First-principles data

We ran rev-vdW-DF2 on Pb3SeTe2 [P-3m1] and found that its arithmetic mean of the Voigt and Reuss shear moduli is 26.25 GPa, its VRH Young's modulus is 65.73 GPa and its isotropic Poisson ratio (VRH) is 0.252.

When Ba2YFe3O8 [P4/mmm] is calculated with GAM, the calculated band gap is 0.0 eV.